According to HSE, a carbon–zirconium defect pair (CO–ZrHf) in ferroelectric orthorhombic HfO2 (charge +1, spin 1/2, on the O site with 4 Hf at a mean 2.18 Å, about C1 symmetry, nucleus: Hf with 6 O at 2.02 to 2.35 Å and 1 C at 2.52 Å, 2.52 Å from the atom with the most spin) (remark: the electron may be partly the host's own) has a spin density integrated over the atom's Voronoi cell of 0.038 electrons, an atomic s spin population ρs (PAW sphere) of 0.001 electrons, a PAW-sphere p spin population of the atom of 0.004 electrons and a d-orbital spin population in the atom's PAW sphere of 0.023 electrons. At the ωB97X-D3(BJ) level, the gas-phase protolysis SiH2I2 + HBr → SiHBrI2 + H2 shows a distance between the newly bonded Si and Br atoms in the first product of 2.20 Å, a Si–Br Mayer bond order in the first product (new bond) of 1.21, a q_Si (Hirshfeld, product 1) of 0.23 e, a d(H–H) of the new bond in the second product of 0.76 Å and a Mayer bond order of the newly formed hydrogen–hydrogen bond in the second product of 1.00. According to HSE06 ΔSCF on r²SCAN geometries, an O atom (neighbours Zn at 1.93 Å (which has 4 O), Zn at 1.93 Å (4 O), Zn at 1.93 Å (4 O); 3.76 Å from the defect) at an O vacancy holding one H (charge +1; as H on metal; the missing O was bonded to 1 Ga and 2 Zn; nearest metals Ga at 1.7 Å, Zn at 1.9 Å, Zn at 2.1 Å, Ga at 3.2 Å and Zn at 3.2 Å) in a-GaZnO (Ga:Zn = 1:5) (remark: not checked against measurements; a learned potential made the glass; without the cell's charged background, about 0.2 eV higher per unit of positive charge) has an oxygen 1s core-level binding energy minus its mean value in the film without defects of -0.66 eV. According to RPBE-D3//r²SCAN+rVV10, RuO4 on Si(111) whose top Si atoms each carry one Cl (coverage 0.87 × 10¹⁴ cm⁻², molecular state) (remark: not checked against measurements; at best metastable, as a reacted form is lower in r2SCAN+rVV10) has an adsorption energy, defined as E(adsorbate/surface) − E(surface) − E(free adsorbate) of -0.26 eV. According to HSE, H-decorated Pt_Si near the interface of a HfO2/SiO2 stack on Si0.75Ge0.25(001) strained to the Si lattice (distance into Si0.75Ge0.25 from interface 1: 3.1 Å (upper (001) face of Si0.75Ge0.25, SiO2 overlayer)) (remark: one site in one model; not checked against measurements) has an Eb(H) at constant q = 0 (vs. free H atom, Eb > 0 means bound) of 2.21 eV, an Eb(H) at constant q = -1 (vs. free H atom, Eb > 0 means bound) of 2.54 eV, an Eb(H) at constant q = -2 (vs. free H atom, Eb > 0 means bound) of 2.26 eV, a binding energy (BE) relative to gas-phase atomic H (EF − E_VBM = 0 in Si0.75Ge0.25, positive means bound) of 2.21 eV, an E_bind(H) (isolated-atom reference, exothermic positive, EF at midgap of Si0.75Ge0.25) of 2.46 eV and an energy gain on capture of a neutral H atom from vacuum (Fermi level at the Si0.75Ge0.25 conduction-band minimum, positive if exothermic) of 2.53 eV. According to r²SCAN+rVV10, polar o-HfO2 with 6.25% of the cations replaced by Gd and 1.56% of the O sites left vacant as compensation (εxx = εyy = -2% referred to the polar phase's (001) plane, this phase's own lowest-energy orientation, one SQS realization, Hf30Gd2O63) has a V/N_cation of 33.47 Å3 and a mean in-plane stress (tensile positive) of -1.0 GPa. According to r²SCAN+rVV10, the reaction Ge-Se + H2O → Ge-OH + H-Se of one molecule with one Ge-Se bond in a-GeSe (single 2.52 Å bond picked for low TS energy, attacked Ge 3-fold coordinated by Se, leaving Se 2-fold coordinated by Ge, bond angle at that Se 89°) (remark: a learned potential made the glass) has a calculated electronic gap of the cell at k = 0 before the gas molecule enters of 1.00 eV and a calculated Eg (supercell, Γ, pre-reaction complex) of 0.99 eV. According to rev-vdW-DF2, an ordered monolayer of the amine C8H19N (R-NH2 → RNH2*, R = octyl) on pristine (001) surface of β-Mo2N (molecules packed at 5.54 per nm², 1 to a cell) (remark: this kind of calculation missed its lab check; r2SCAN+rVV10's magnetism here may be an artefact) has a height of the monolayer's topmost atom above that of the uncoated surface, excluding hydrogen atoms of 11.4 Å. At the r²SCAN+rVV10 level, the reaction O-H* + SiCl4 → O-SiCl3* + HCl (first ligand exchange) on hydroxylated wurtzite ZnO(10-10) with 3.0 terminal OH, 3.0 bridging OH and 3.0 H2O per nm² (lateral cell area of 1.34 nm²) (remark: a surface atom is also pulled from its site) shows a zero-point energy correction to the reaction energy from the separated reactants to the separated products of -0.13 eV. At the optB86b-vdW on r²SCAN geometries level, molybdenum diffusion by exchange with a vacancy in RuSi (Pm-3m, No. 221) (Ru-site substitutional–vacancy pair, vacancy also on the Ru site) (remark: the same calculation in r2SCAN missed its lab check; may not be converged with the cell's size; an upper bound) shows an Ea for diffusion at constant cv of 3.47 eV. At the harmonic transition-state theory on optB88-vdW//rev-vdW-DF2 level, the reaction Ru(C6H6)(chd)* → Ru(cyclo[CH2CHCHCHCHCH])(C6H6)* + H* on Al-terminated RuAl(100) precovered with 1.9 CH3CH(CH2)CH3 per nm² (1.61 nm² cell, chd: 1,3-cyclohexadiene) (remark: the same calculation in rev-vdW-DF2 missed its lab check on clean surfaces' barriers; may be too fast, as any rise to the separated fragments isn't counted) shows a log10 of the forward rate constant in s⁻¹ at 200 °C of 2.0, a log10 of the forward rate constant in s⁻¹ at 300 °C of 3.9, a log10 of the forward rate constant in s⁻¹ at 400 °C of 5.3 and a log10 of the unblocked reaction probability per gas-surface encounter at 300 °C (no blocking by the layer) of -5.7. According to GGA-PBEsol, the band of the antisymmetric deformation of CH3 bonded to N (mixed with the umbrella of CH3 bonded to N; 4 modes per cell) at the reacting site after the step SiMe3(NMe2) → SiMe3* + NMe2* on bare La2O3(0001) in its hexagonal phase (A_cell = 1.2 nm²) (remark: not checked against measurements; the product may have lower forms) has an absolute IR intensity A per cell (E-field perpendicular to the surface) of 2.9 km/mol.